intermetallic HfZn3Al2Ga (C2/m, No. 12); r²SCAN; avg. distance from Ga to its 10 NNs: 2.797 Å; avg. distance from Al to its 10 NNs: 2.796 Å